Computed values

K2Ca2Si2O7 (space group P-31m) | HSE06 | computed band-gap energy: 6.61 eV
Ni₈Co₂Fe (space group C2/m) | r²SCAN | ΔEf: -0.04 eV atom⁻¹
Sn₂ZnHgAs₄ (space group I4̄), temperature: 300, mass of: Hg, mass: 112.4 | Boltzmann equation in r2SCAN+rVV10, with Hg's mass set to 112.4 (remark: without scattering by electrons) | κL along b at 300 K (r2SCAN, phonon BTE, modified mass for one element): 5.39 W m-1 K-1 | lattice thermal conductivity along the c axis at 300 K (BTE, r2SCAN, one element's mass modified): 4.97 W m-1 K-1
GaHgSbTe (space group R3m) | r2SCAN+rVV10, from the elastic constants | longitudinal sound velocity vl (polycrystalline average): 3.38 km/s | shear-wave speed in the polycrystal: 1.81 km/s | ΘD (elastic): 189 K
Li₂ZrO₃ (lithium zirconium oxide) (space group C2/m) | AMSET (on r2SCAN's bands) | μn (photodiode): 23.1 cm2/V·s | hole mobility in the photodiode: 7.5 cm2/V·s
Al₄Mn (space group I4/m) | time-dependent r2SCAN | energy of the dominant peak in the electron energy-loss spectrum from time-dependent DFT: 16.7 eV
SnInTe₂ (space group R3̄m) | the bands' velocities (r2SCAN, with PBEsol's spin-orbit correction) | ωp (r2SCAN + SOC correction, if any): 4.60 eV
ZnTi₄N₂ (space group Cmcm) | r²SCAN | resistivity × mean free path (ρλ): 19.8 10⁻¹⁶ Ω m² | resistivity times electron mean free path along the axis where the product is smallest: 11.3 10⁻¹⁶ Ω m² | resistivity × electron MFP, worst axis: 46.2 10⁻¹⁶ Ω m² | current spin polarization (I_maj − I_min)/(I_maj + I_min): 0.00 %
TlBiSe2 (space group R-3m) | r²SCAN | mass density: 7.86 g/cm³ | energy above the convex hull of competing phases: -49 meV atom⁻¹ | cohesive energy: 2.86 eV atom⁻¹
Na₃CrF₆ (trisodium hexafluorochromate) (space group P2₁/c) | r²SCAN | bulk modulus B0: 55 GPa
In₃CuSe₅ (space group P1) | Boltzmann equation in the hybrid HSE06 | κC/(κP + κC) at 300 K (phonon BTE, HSE06): 3.33 % | ratio of κL along the most conductive direction to that along the least conductive at 300 K (Boltzmann transport, HSE06): 1.52 | lattice contribution to the thermal conductivity at 300 K, minimized over direction (Boltzmann equation, HSE06 hybrid functional): 2.19 W m-1 K-1 | average fractional linewidth Γ/ω at T = 300 K from the HSE06 phonon BTE: 2.57 % | Tr(κph)/3 at 300 K at the HSE06 level: 2.78 W m-1 K-1
TiNiSb (space group F-43m), (100) surface, no spin | GGA-PBEsol | specific surface energy: 1.52 J/m^2